DFT results

We ran r2SCAN meta-GGA on the (110) surface plane of cubic ScNi2Sb [Fm-3m] (4.4 Å thick) and found that its E_vac − E_F is 3.7 eV.
When Ir at the Ru position (Ir_Ru) in tetragonal Ru2AlSi [P4/mmm] (on 1 of 16 sublattice sites) is calculated with DFT (PBEsol), the energy of substitution is -0.4 eV.
We ran DFT (PBEsol) on hexagonal Sc3Pt3CuGe2 [P-62m] and found that its E_f is -1.0 eV atom⁻¹.
We ran HSE06+D3 on an isolated sheet of rhombohedral Sc2CF2 [R-3m] (thickness of 2 layers) and found that its cleavage energy E_cl is 0.3 J m⁻².
When Mg at the Li position (Mg_Li) in rhombohedral LiBa2RuO6 [R-3m] (on 1 of 4 sublattice sites) is calculated with DFT (PBEsol), the energy of substitution is -2.1 eV.
When monoclinic AgAuSnS2Te [Cc] is calculated with B3PW91 (remark: doubtful: it includes the strain energy of another functional's geometry), the excess enthalpy over a mechanical mixture of Cmc21 Ag2SnS2Te and Cmc21 Au2SnS2Te is 10.89 meV per atom.
When tetragonal CrMn2Si [P4/mmm] is calculated with PBEsol+DMFT, the largest local d moment surviving at long times in the paramagnet is 0.227 μ_B and the largest instantaneous d-shell magnetic moment is 1.905 μ_B.
When rhombohedral RhCo4 [R-3m] is calculated with PBEsol+DMFT, the largest local d moment surviving at long times in the paramagnet is 0.755 μ_B, the largest instantaneous d-shell magnetic moment is 1.625 μ_B and the QP mass enhancement is 2.081.
When triclinic Y7AuO12 [P1] (dopant pair: middle) is calculated with r2SCAN meta-GGA (remark: doubtful: two programs disagree under PBEsol), the energy change ΔE on forming the pair from isolated defects is -1.475 eV.
We ran PET-OMat-S (machine-learned potential) on the (100) surface plane of tetragonal Ni7Ge2Si [I4/mmm] (5.4 Å thick) and found that its surface formation energy is 1.7 J m⁻².
We ran r2SCAN meta-GGA on the neutral K self-interstitial (K_i) in trigonal KFeMo2O8 [P-3m1] (cell size N_atoms = 36) and found that its M_tot per cell is 14 μ_B and its maximum atom-resolved spin moment is 3.919 μ_B.
When Mg2ScCu [I4/mmm] is calculated with r2SCAN meta-GGA, the E_f is -0.1 eV atom⁻¹.